First-principles data

Formula & Method & Remark & Gibbs reaction energy at 200 °C, all gases at 1 bar each [eV] & Gibbs reaction energy at 300 °C, all gases at 1 bar each [eV] & Gibbs reaction energy at 400 °C, all gases at 1 bar each [eV] \\
\hline
overall reaction Mo(PF$_{3}$)$_{6}$ (g) + 2SiHCl$_{3}$ (g) + 2H$_{2}$ (g) → MoSi$_{2}$ (s) + 6PF$_{3}$ (g) + 6HCl (g) & optB88-vdW//rev-vdW-DF2 & this method missed its lab check, putting depositions too far uphill & 1.04 & -0.06 & -1.15 \\
the reaction Ni(PF3)4(g) + 1/2 Si2H6(g) → NiSi(s) + 4 PF3(g) + 3/2 H2(g) & optB88-vdW//rev-vdW-DF2 & this method missed its lab check, putting depositions too far uphill & -2.26 & -2.83 & -3.40 \\